In4Al3P7 (R3m), neutral Al vacancy (site 2 of 3), 42-atom cell, from the pure elements | PBEsol (remark: doubtful: a label or description may not fit the structure that was computed) | formation energy 4.01 eV
FePt3Ni12 (I4/mmm), neutral Pt vacancy (site 1 of 2), 32-atom cell, from the pure elements | MACE-MPA-0 (machine-learned potential) | formation energy 2.08 eV